First-principles data

The reaction SiMe3(NMe2) → C5H14NSi* + H* (by C-H scission; SiMe3(NMe2) = (dimethylamino)trimethylsilane) on pristine Si–Co–Si trilayer-terminated CoSi₂(111) (surface cell area 1.10 nm²) was studied in r2SCAN+rVV10 (remark: this method missed its lab check on barriers), where its activation energy E_a referenced to the adsorbed state equals 0.71 eV and its TS energy relative to separated reactants equals -0.40 eV. a two-atom system of uncharged Fe and In in free space (most stable electronic state found, E = 0 for the dissociated atoms) was studied in scalar-relativistic MP2 (remark: not checked against measurements; less sure, as one determinant describes the pair poorly), where its interaction energy at a separation of 1.2 Å equals 64.71 eV, its interaction energy at a separation of 1.3 Å equals 44.01 eV, its interaction energy at a separation of 1.5 Å equals 18.62 eV and its interaction energy at a separation of 1.6 Å equals 11.18 eV.